Simulation summary

Formula & Symmetry & Case & Method & Remark & Result \\
\hline
Mg_6 cluster on a 1T-PtSe$_2$ monolayer & - & lowest form found, unreacted with the surface & PBEsol & the same calculation in r2SCAN+rVV10 missed its lab check; a larger cell may hold a lower, longer shape; rests on an intact structure that is metastable against reacting with the surface & island binding energy per atom with respect to well-separated adatoms (> 0 if bound) 0.21 eV; E$_{detach}$ (one atom to an isolated adatom) 0.34 eV; formation energy per atom with respect to bulk metal 0.55 eV; per-atom atomisation energy of the adsorbed cluster into gas-phase atoms, leaving the clean slab 1.17 eV; dissociation energy into adsorbed 4-atom and 2-atom clusters 0.70 eV; dissociation energy into adsorbed 3-atom and 3-atom clusters 0.67 eV \\
gas-phase Fe(CO)$_4$(PF$_3$) fragmentation yielding Fe(CO)$_3$(PF$_3$) and CO & - & - & PBE0-D3(BJ)//ωB97X-D3(BJ) & not checked against measurements; the double hybrid and the other functionals disagree; a ground state's spin is unsure & bond dissociation energy D_0 1.61 eV \\
wurtzite GaN & P6$_3$mc & Fe$_{\mathrm{Ga}}$–V$_{\mathrm{N}}$, net spin 4 μB at charge 0 and 3 μB at charge -1 & HSE06 & such values missed their lab check & emission bandwidth at 0 K for hole capture by a center of charge -1 0.41 eV \\
alpha-quartz GeO$_2$ & P3$_1$21 & N$_{\mathrm{O}}$–Y$_{\mathrm{Ge}}$, charge +1, spin 1/2, about C1 symmetry, nucleus: O with 2 Ge at 1.79 to 1.81 Å and 1 Y at 2.81 Å, 2.85 Å from the atom with the most spin & PBEsol on HSE06 geometries & a lower, rearranged state exists & Fermi contact hyperfine coupling a$_{iso}$ of ¹⁷O 3.78 MHz; anisotropic ¹⁷O hyperfine coupling constant b (A∥ = a + 2b) -0.71 MHz; ¹⁷O nuclear quadrupole coupling e²Qq/h -8.95 MHz; spin density integrated over the atom's Voronoi cell 0.003 electrons \\
Ir1 O2 & P4$_2$/mnm & Ta$_{\mathrm{i}}$ & optB86b-vdW on r2SCAN geometries & not checked against measurements & heat of solution of Ta from bulk tantalum 0.20 eV \\
third transition state in the aqueous cleavage of the Si-C bond of Si(OH)2F-CH2SiH3 (a cluster model of SiC or SiCO) by NH2O⁻ & - & 3 further explicit waters, etchant at 1 mol/L, associative path; at this point: Si-C breaks and H transfer & ωB97M-V/SMD//B3LYP-D4 & - & Wiberg bond index of the Si–C bond to the leaving group 0.26; intrinsic atomic orbital partial charge on the central silicon atom 1.82 e; q$_{IAO}$(leaving C) -1.14 e \\
transition state for the gas-phase protolysis reaction TiBr$_3$Cl + HCl → TiBr$_2$Cl$_2$ + HBr & - & singlet path & ωB97X-D3(BJ) & - & length of the developing hydrogen–bromine bond 1.68 angstrom; Mayer's bond order for the nascent hydrogen-bromine bond 0.45 \\
amorphous multicomponent oxide with In, Ga and Zn cations in a mole ratio of 1:3:6 & - & Zn atom (bonded to 4 O at 1.90 to 2.01 Å), defect-free, quenched sample 6 & r2SCAN with semicore states & such values missed their lab check; a learned potential made the glass & ⁶⁷Zn NQCC (C_Q) 19.4 MHz \\
oxygen interstitial near the heterointerface of an amorphous HfO$_2$ film on amorphous Al$_2$O$_3$ & - & 1.8 Å into the amorphous HfO2 from interface 1, bonded to 2 Al + 1 O at charge +2, bonded to 4 Al at charge -2, Fermi level at the VBM of amorphous HfO2, against O2 molecules & HISS & one site in one model; not converged with the cell's size; its depth differs with its charge; not checked against measurements & formation energy (q = -1) 3.85 eV; formation energy (q = -2) 5.41 eV \\
Si vacancy with added H near the interface of SiO$_2$ on the polar faces of 4H-SiC & - & 0.7 Å into the 4H-SiC from interface 1, the Si face, (0001), of 4H-SiC against SiO2 & HSE06 & one site in one model; a metastable level; the passivant doesn't stay bonded at the defect; the defect moves or rebonds away from this site; includes a wider rearrangement of the stack; its depth differs with its charge; a broken-symmetry spin state; this method missed its lab check & Fermi level above the 4H-SiC VBM at which charge states +2 and +1 have equal formation energy 1.24 eV \\
short-circuited TaN(111)/Hf$_{0.5}$Zr$_{0.5}$O$_2$(001)/TaN(111) capacitor with a polar Pca2_1 film and Ta-terminated electrodes & - & 8 cation planes thick, ordered alloy, rock-salt TaN strained to fit the film, abrupt single-domain model, polarization counted from cubic fluorite, with 1/2 O added and 1/2 H added for each outermost cation at its top interface, polarized away from the top interface & HSE06 band edges on the r2SCAN+rVV10 line-up & this method missed its lab check; an electrode reconstructed & electron SBH at the interface on the tail side of the polarization vector 0.71 eV; n-type Schottky barrier with polarisation pointing towards the interface 2.20 eV; hole barrier Φ$_h$ at the interface with negative bound polarization charge 5.09 eV; hole injection barrier at the electrode to which the polarization points 3.59 eV \\
hydroxylated anatase TiO$_2$(001) slab with 4.7 terminally bound OH per nm² of surface & - & Cl atom (bonded to Al; accepting an H bond from O) of intact adsorbed AlMe2Cl, coverage 0.78 per nm² & r2SCAN ΔSCF on r2SCAN+rVV10 geometries & not checked against measurements; the real surface's full reconstruction is left out; at best metastable, as a reacted form is lower & gas-phase-referenced Cl 2p3/2 CLS (Me2AlCl, Cl bonded to Al) -1.59 eV; initial-state part of the Cl 2p3/2 shift (relative to Cl bonded to Al in gaseous AlMe2Cl) -0.36 eV; final-state (screening) part of the Cl 2p3/2 shift (relative to Cl bonded to Al in gaseous AlMe2Cl) -1.23 eV \\
Al(CH3)2(Cp)* ⟶ Al(CH$_3$)$_2$* + (Cp)* on Al/Rh-terminated RhAl (110) & - & - & harmonic transition-state theory on rev-vdW-DF2 & this method missed its lab check on barriers; an adsorbate's ring lies on the surface, and has nearly left its metal; only an estimate, as no saddle converged & log10(k$_f$/s⁻¹) at 200 °C 10.6; log10(k$_f$/s⁻¹) at 300 °C 11.2; log10(k$_f$/s⁻¹) at 400 °C 11.6 \\
α-cristobalite SiO$_2$(101) surface with 4.9 single silanol groups per nm² & - & intact adsorbed InBr3, coverage 0.61 per nm² & r2SCAN on r2SCAN+rVV10 geometries & - & adsorbate-induced vacuum level shift relative to the adsorbate-free surface 0.34 eV \\
F1 Li1 & Fm$\bar{3}$m & in shear on (001) along [110], other stresses relaxed & r²SCAN & - & min. Li-F distance at max. stress (neighbors defined at zero strain) 1.96 angstrom; largest separation of initially neighbouring lithium and fluorine atoms at the highest stress reached 2.17 angstrom \\
monolayer of GaSe atop a polar Al$_2$Se$_3$ monolayer isostructural with α-In$_2$Se$_3$ & - & 1×1 on 1×1 cells, the polar layer strained to fit, the polar layer's dipole away from GaSe, which lies on its sixfold side & optB86b-vdW & not checked against measurements & VBM energy with the top-side vacuum level set to zero -5.863 eV; E$_{CBM}$ w.r.t. the vacuum above the top surface -4.937 eV \\